strontium indium oxide Sr₃In₂O₆ in I4/mmm, (103) surface plane, top layer Sr, then 2 O, from the bulk band edges | HSE | ionization potential (IP) 3.87 eV
Cu2CdSiTeSe3 in Cm, (110) surface, ending in half a plane of Cd over Te, from the bulk band edges | r²SCAN | ionization potential (IP) 4.67 eV
BaTe₂F₁₀(100) surface in C2/c, top layer F, then F and Te, from the bulk band edges | HSE | ionization potential (IP) 8.31 eV
trigonal Se(101̄0) surface in P3₁21, top layer Se, then Se and Se, from the bulk band edges | HSE | ionization potential (IP) 5.48 eV; vs expt.: Se (P3121): ionisation energy 6 eV (photoemission threshold)
Pb3ZrTi2O9 in Pmm2, (110) surface, ending in half a plane of O over PbTiO, 2 O and PbZrO, from the bulk band edges | r²SCAN | ionization potential (IP) 6.13 eV
lanthanum yttrium oxide LaY₃O₆ in Ia3̄, (100) surface plane, top layer half a layer of O, then half a layer of Y, Y, 2 O, half a layer of O and 2 O, from the bulk band edges | HSE | ionization potential (IP) 7.07 eV
mercury zinc sulfide HgZn₃S₄ in Pmn2₁, (010) surface plane, top layer HgZnS, then S, from the bulk band edges | HSE | ionization potential (IP) 6.55 eV
Ba₄B₂ON₄(100) surface in Cmce, top layer Ba, then BN₂, from the bulk band edges | HSE | ionization potential (IP) 3.51 eV
rubidium sodium oxide RbNaO in P4/nmm, (100) surface plane, top layer half a layer of RbNaO, then RbNaO, from the bulk band edges | HSE | ionization potential (IP) 2.80 eV
gallium aluminum antimonide Ga₇AlSb₈ in F4̄3m, (110) surface plane, top layer Ga₃AlSb₄, then Ga₄Sb₄, from the bulk band edges | HSE | ionization potential (IP) 4.84 eV
BiAl(BO3)2 in C2, (10-1) surface, ending in O over O and O, from the bulk band edges | r²SCAN | ionization potential (IP) 8.57 eV
Co₂(TeO₃)F₂(001) surface in Pnma, top layer Te, then 2 O (out of O₂F₂), 2 F (out of O₂F₂), O and 2 Co, from the bulk band edges | r2SCAN+U | ionization potential (IP) 6.12 eV
lanthanum tungsten oxide La₃WO₇ in P2₁/m, (001) surface plane, top layer half a layer of O, then O and O, from the bulk band edges | HSE | ionization potential (IP) 3.48 eV
calcium magnesium antimonide CaMg₂Sb₂ in P3̄m1, (101̄2) surface plane, top layer Sb, then Mg, from the bulk band edges | r2SCAN+rVV10 | ionization potential (IP) 4.46 eV
open-framework Si (Si24) in Cmcm, (011) surface plane, top layer Si, then Si and Si, from the bulk band edges | r²SCAN | ionization potential (IP) 4.81 eV; vs expt.: Si (Fd-3m): ionisation energy 5.2 eV
SrCu(OH)4·H2O in P2/c, (100) surface, ending in H over O and H, from the bulk band edges | r²SCAN | ionization potential (IP) 4.07 eV
Y₂Ru₂O₇ pyrochlore(110) surface, top layer half a layer of O, then half a layer of YRu, half a layer of O and YRuO₃, from the bulk band edges | HSE | ionization potential (IP) 5.30 eV
indium selenide In₄Se₃ in Pnnm, (100) surface plane, top layer In, then In and InSe, from the bulk band edges | r2SCAN+rVV10 | ionization potential (IP) 4.34 eV
BaZnP₂O₇(001) surface in P1̄, top layer BaO, then 2 O, from the bulk band edges | r²SCAN | ionization potential (IP) 6.18 eV
CaBi2O6 in P-31m, (10-11) surface, ending in O over O and Bi, from the bulk band edges | HSE | ionization potential (IP) 8.59 eV
zinc scandium rhodium oxide ZnScRhO₄ in Imma, (110) surface plane, top layer half a layer of Zn, then 2 O, from the bulk band edges | HSE | ionization potential (IP) 5.35 eV
Zn3Mn3O8 in C2/m, (11-1) surface, ending in Zn over 2 O, from the bulk band edges | HSE | ionization potential (IP) 4.88 eV
NaOH(111̄) surface in P2₁/m, top layer O, then NaH, from the bulk band edges | r2SCAN+rVV10 | ionization potential (IP) 4.10 eV
copper indium sulfide CuInS₂ in Pna2₁, (100) surface plane, top layer CuInS, then S, from the bulk band edges | r²SCAN | ionization potential (IP) 5.15 eV; vs expt.: CuInS2 (I-42d): ionisation energy 5.05 eV
K-phase YSiO₂N(010) surface in C2/c, top layer 4 O, then Y, half a layer of Y and 2 Si, from the bulk band edges | r²SCAN | ionization potential (IP) 5.39 eV
intermetallic IrGa₃(111) surface in P4₂/mnm, top layer Ga, then half a layer of Ga and 2 Ga, from the bulk band edges | HSE | ionization potential (IP) 4.43 eV
La₂NCl₃(011) surface in Ibam, top layer La, then Cl, from the bulk band edges | r²SCAN | ionization potential (IP) 4.96 eV
ScVO₂(SeO₃)₂(011) surface in P2₁/c, top layer half a layer of O, then Se, O, O, half a layer of O and ScO, from the bulk band edges | HSE | ionization potential (IP) 8.06 eV
strontium iridium oxide Sr₃IrO₆ in P2₁/c, (010) surface plane, top layer O, then O and SrO, from the bulk band edges | HSE | ionization potential (IP) 6.22 eV
calcium aluminum titanium oxide Ca₃Al₂TiO₈ in P2₁, (001) surface plane, top layer 2 O, then Ti, from the bulk band edges | r²SCAN | ionization potential (IP) 6.63 eV
BiMoO₄F(001) surface in C2/m, top layer Bi, then O₂F, from the bulk band edges | r²SCAN | ionization potential (IP) 6.98 eV
Cd₂Ge₂As₃P(111̄) surface in C2, top layer CdAs, then Ge, from the bulk band edges | r2SCAN+rVV10 | ionization potential (IP) 5.01 eV